Simulation summary

- TiMo5Al2 [P-4m2], Ge substituting for Al, 1 in 8: HSE06 D(E) averaged from about 0.4 eV below to about 0.4 eV above EF 0.397 states/eV per atom
- α-YSF [P4/nmm], As substituting for S, 1 in 8: r2SCAN net μ_spin per cell 1 μB, largest local spin magnetic moment μ_spin 0.501 μB
- orthorhombic Nb6Mo5Rh (0 0 1) surface [Immm, No. 71], film thickness 20.3 Å: PBEsol D(E) averaged from about 0.2 eV below to about 0.2 eV above EF 0.741 states/eV per atom
- orthorhombic GeO2 (1 0 0) surface [Pnma, No. 62], film thickness 7.2 Å: HSE06 γ_surf 1.38 J/m^2
- orthorhombic HfMoGe (1 0 0) surface [Pnma, No. 62], film thickness 10.4 Å: r2SCAN D(E) averaged from about 0.2 eV below to about 0.2 eV above EF 0.549 states/eV per atom
- rhombohedral La2CoSi (11-20) surface [R3m, No. 160], film thickness 10.1 Å: MVS calculated electronic band gap 0.00 eV
- monoclinic RuRh2Co2Al5 [Cm, No. 8], Cd substituting for Al (next to 6 Al, 3 Co, 4 Rh and 1 Ru), on 1 of 15 sublattice sites: PBEsol (remark: doubtful: it relaxed to a cell whose proportions differ from the given one's by over 8%) D(E) averaged from about 0.4 eV below to about 0.4 eV above EF 0.308 states/eV per atom
- AuSnSb [P213], Se substituting for Sb, 1 in 8: HSE06 D(E) averaged from about 0.4 eV below to about 0.4 eV above EF 0.296 states/eV per atom
- rhombohedral CuInGe2O6 [R3, No. 146], Al substituting for Ge (site 1 of 2), on 1 of 8 sublattice sites: r2SCAN D(E) averaged from about 0.4 eV below to about 0.4 eV above EF 0.663 states/eV per atom
- tetragonal Sc2Rh5B2Si [P4/mbm, No. 127], C substituting for B, on 1 of 8 sublattice sites: HSE06 D(E) averaged from about 0.4 eV below to about 0.4 eV above EF 0.180 states/eV per atom
- tetragonal SrRh2Ga2 [I4/mmm, No. 139]: SOGGA D(E) averaged from about 0.2 eV below to about 0.2 eV above EF 0.327 states/eV per atom
- rhombohedral Co4NiCu3 [R-3m, No. 166], Mn substituting for Co (next to 6 Co and 6 Cu), on 1 of 16 sublattice sites: PBEsol a-axis lattice constant 4.958 Å, unit-cell parameter c 12.15 Å, mean distance between the dopant and its 12 nearest neighbours 2.498 Å, change in cell volume per atom 0.473 %